Computed values

Task: estimate the rev-vdW-DF2 result for CHOH adsorbed on Mo(110) with a precoverage of 7.1 CO nm⁻² (periodic surface cell of 1.12 square nanometres).
Answer: shortest interfacial C–Mo bond, adsorbate C to surface Mo 2.15 Å, shortest interfacial O–Mo bond, adsorbate O to surface Mo 2.26 Å, C-H bond length of the adsorbed species 1.11 Å, C-O bond length of the adsorbed species 1.46 Å and O-H bond length of the adsorbed species 0.98 Å